Calculated properties

Q: What does HSE06 give for monoclinic NaAlNpO₅ in C2/c, No. 15?
A: The calculated band gap E_g is 3.74 eV.

Q: What does HSE06 give for monoclinic Fr₂Cu₃CoF₁₂ in C2/m, No. 12?
A: The calculated band gap E_g is 0.00 eV.

Task: estimate the GW (G0W0@r2SCAN) result for rhombohedral Ba₃MgPtO₆ in R3̄c, No. 167.
Answer: calculated band gap E_g 4.78 eV

Q: What does HSE06 give for cubic KNpS₃ in Pm3̄m, No. 221?
A: The calculated band gap E_g is 0.00 eV.

Task: estimate the HSE06 result for monoclinic ZnHCl in P2₁/c, No. 14.
Answer: calculated band gap E_g 5.13 eV

Task: estimate the r2SCAN result for tetragonal MnRhPtGa in I4̄m2, No. 119.
Answer: calculated band gap E_g 0.00 eV

Q: What does HSE06 give for rhombohedral Ca₄MnF₁₀ in R3̄m, No. 166?
A: The calculated band gap E_g is 6.45 eV.

Q: What does r2SCAN give for monoclinic Ag₅IF₄ in C2/m, No. 12?
A: The calculated band gap E_g is 0.45 eV.

Q: What does HSE06 give for monoclinic HfZrTiNi₄As₄ in Pm, No. 6?
A: The calculated band gap E_g is 0.00 eV.

Q: What does r2SCAN+rVV10 give for PaI3Cl in C2/m?
A: The calculated band gap E_g is 0.89 eV.

Task: estimate the HSE06 result for tetragonal KBaTaO₄ in I4mm, No. 107.
Answer: calculated band gap E_g 3.52 eV

Task: estimate the HSE06 result for cubic Fr₂TlYI₆ in Fm3̄m, No. 225.
Answer: calculated band gap E_g 3.75 eV

Task: estimate the HSE06 result for rhombohedral Na₂InPuI₆ in R3, No. 146.
Answer: calculated band gap E_g 2.06 eV

Task: estimate the HSE06 result for triclinic C₁₄H₁₂F₂N₆O₂S in P1̄, No. 2.
Answer: calculated band gap E_g 3.78 eV

Q: What does HSE06 give for tetragonal BaYCoMnO₅ in P4mm, No. 99?
A: The calculated band gap E_g is 0.00 eV.

Q: What does HSE06 give for monoclinic K₂Li₂IrO₄ in C2/m, No. 12?
A: The calculated band gap E_g is 1.53 eV.